{"formula": "tetragonal SrRh2SiGe", "sg": "I4mm, #107", "case": "neutral rhodium vacancy (V_{Rh}), 25-atom cell", "xc": "LDA", "DOS near E_F (about ±0.4 eV) [states/eV per atom]": 0.377}